Computed values

Compound, Symmetry, Case, Method, Remark, Result
amorphous In3GaZn2O8 capped with amorphous HfO2, -, "O atom (bonded to 1 Zn at 1.98 Å, 1 Hf at 2.01 Å and 1 In at 2.11 Å; 6.5 Å from the defect's centre; 0.7 Å into the amorphous In3GaZn2O8 from the interface) at an O vacancy with added 2 H (charge +4; 0.3 Å into the amorphous In3GaZn2O8 from the interface) in a stack", HSE06 ΔSCF, atoms' shifts narrowly missed their lab check; one small model of the interface; includes a wider rearrangement of the stack; the passivant doesn't stay bonded at the defect, change in the same atom's O 1s binding energy on introducing the defect 0.72 eV
aqueous-phase hydrolytic Si–Br bond scission facilitated by HF in the SiH2(SiH3)–Br cluster representing a halogen-etched Si surface, -, "3 added explicit waters, c(etchant) = 1 mol/L, along the associative path", ωB97M-V/SMD//B3LYP-D4, "this method missed its lab check; the change with temperature is unreliable; another of the molecules may react from a side branch more easily; rough, as its top isn't a saddle", "Δ‡G at 80 °C (greatest increase from the reactants or any preceding local minimum) 41.3 kJ/mol; log₁₀(k_TST/s⁻¹) per bond (80 °C, [etchant] = 1 M) 6.8"
near-interface V_W in a-HfO2/1L WS2, -, "3.1 Å inside the 1L-WS2 from interface 2, site with 6 bonds to S", HISS, one site in one model; the carrier is trapped on other atoms nearby; the same calculation in HSE06 missed its lab check, effective correlation energy U_eff at charge state -1 0.62 eV; effective correlation energy U_eff at charge state -2 0.62 eV
zinc-blende AlAs, F-43m, "Ge on Al's site, net spin 0 μB at charge +1 and 1 μB at charge 0", DD-r2SCAN, "such barriers missed their lab check, and real ones can be far lower", Marcus barrier for conduction-band electron capture by the +1 charge state 0.03 eV
"slab model of the orthorhombic Pca21 ZrO2 (101) surface (free-standing, 12 cation layers)", -, "polar axis ∥ c, adsorbate-free, P+ and P− faces refer to the as-cut slab", r2SCAN+rVV10, "this method missed its lab check; the film left that phase as it relaxed, and what it became depends on the search", expansion (+) or contraction (−) of the 7–8 cation layer spacing relative to bulk (numbering starts at the face the polarization points toward) -13.6 %; expansion (+) or contraction (−) of the 8–9 cation layer spacing relative to bulk (numbering starts at the face the polarization points toward) 14.1 %; expansion (+) or contraction (−) of the 9–10 cation layer spacing relative to bulk (numbering starts at the face the polarization points toward) -16.5 %; expansion (+) or contraction (−) of the 10–11 cation layer spacing relative to bulk (numbering starts at the face the polarization points toward) 20.5 %; expansion (+) or contraction (−) of the 11–12 cation layer spacing relative to bulk (numbering starts at the face the polarization points toward) -27.1 %
shorted metal-ferroelectric-metal structure of Pca2_1 ZrO2(001) with W(110) as top and bottom electrodes, -, "8 cation planes thick, bcc W strained to fit the film, abrupt single-domain model, polarization counted from cubic fluorite, with 1/2 O added and 1/2 H added for each outermost cation at its top interface, polarized toward the top interface, at the interface that the polarization points toward", r2SCAN+rVV10, not checked against measurements, maximum protrusion of film oxygen beyond the film's outermost cations 1.49 Å
"SrZrO3 in the perovskite structure with 1 Sc and 1 F substituting for Zr and O, respectively, per 8 f.u.", -, "stress-free P1 structure, lowest-energy arrangement identified", r2SCAN+rVV10, not checked against measurements, Δr_max(O) from the ideal site 0.50 Å; Δr_max(F) from the ideal site 0.48 Å
amorphous In-Ga-Zn-O (In:Ga:Zn = 2:1:1), -, "In atom (bonded to 6 O; 3.67 Å from the defect) at an O vacancy (charge 0; the missing O was bonded to 1 In and 2 Ga; nearest metals In at 1.6 Å, Ga at 1.7 Å, Ga at 2.2 Å, Zn at 3.4 Å and Zn at 3.5 Å)", LAK on r2SCAN geometries, "such values missed their lab check, which had only other elements; a learned potential made the glass", ¹¹⁵In NMR quadrupolar coupling parameter C_Q 115 MHz
a-InGaZnO4 cooled at a rate of 3 × 10¹² K/s, -, "Zn atom (bonded to 4 O; 2.15 Å from the defect) at an O vacancy (charge +2; the missing O was bonded to 2 In and 2 Zn; nearest metals Zn at 2.1 Å, In at 2.2 Å, In at 2.3 Å, Zn at 2.5 Å and Ga at 2.7 Å)", LAK on r2SCAN geometries, such values missed their lab check; a learned potential made the glass; includes a lasting rearrangement of the glass, nuclear quadrupole coupling constant C_Q of ⁶⁷Zn 20.0 MHz
Si vacancy near the interface in a Hf0.5Zr0.5O2/SiO2/Si(001) stack, -, "Si side of interface 1 (upper Si(001) face adjoining SiO2), depth 1.7 Å, site with 4 Si neighbors", HSE06, one site in one model; one charge is only metastable; includes a wider rearrangement of the stack; this method missed its lab check, "trap energy E_T − E_V for the 0/-1 transition, referenced to the Si valence band 1.34 eV; E_CBM(Si) − ε(0/-1) -0.21 eV; (0/-1) charge transition level above the a-SiO2 VBM 5.31 eV; energy from the 0/-1 transition level up to the amorphous SiO2 CBM 2.17 eV; (0/-1) charge transition level above the a-Hf0.5Zr0.5O2 VBM 4.44 eV; energy from the 0/-1 transition level up to the amorphous Hf0.5Zr0.5O2 CBM 0.87 eV"
amorphous In-Ga-Zn oxide (In:Ga:Zn = 10:1:1), -, metal with a share of the trapped electrons at an O vacancy (charge 0), HSE06 ΔSCF on r2SCAN geometries, not checked against measurements; a learned potential made the glass; some sites may ionize in a larger cell; some sites include a lasting rearrangement of the glass, "avg. ΔBE(In 3d) (42 In sites, vs. mean In BE of the defect-free film) -0.32 eV; minimum In 3d core-level binding-energy shift over 42 In sites (relative to the In mean in the defect-free film) -0.92 eV; highest In 3d core-level shift among 42 In sites, relative to the mean In 3d binding energy of the defect-free film 0.26 eV; 1σ width of the In 3d core-level shift (CLS) distribution for the 42 sites where that species is In 0.27 eV; In 3d ⟨ΔE_b⟩ over the 7 sites with bonds to 3 O (zero at the mean In binding energy of the film without defects) -0.14 eV; In 3d ⟨ΔE_b⟩ over the 24 sites with bonds to 4 O (zero at the mean In binding energy of the film without defects) -0.37 eV"
the second transition state in the aqueous oxidation of the Si-Sb bond of SiH2(OH)-SbH2 (a cluster model of antimony-doped silicon) by H2O2 with NH3, -, "3 further explicit waters, etchant at 1 mol/L, its parts already together, multistep oxidation; at this point: Si-Sb breaks", ωB97M-V/SMD//B3LYP-D4, -, Wiberg bond index (WBI) for the Si-Sb bond to the departing group 0.13; IAO-derived charge of the silicon center 1.31 e; IAO charge on the leaving Sb -0.54 e